{"formula": "Ti4MnPd", "sg": "#123", "xc": "r²SCAN", "volumetric mass density [g/cc]": 6.25}
{"formula": "YAs3S6", "sg": "P21/m", "xc": "r2SCAN+rVV10", "volumetric mass density [g/cc]": 3.76}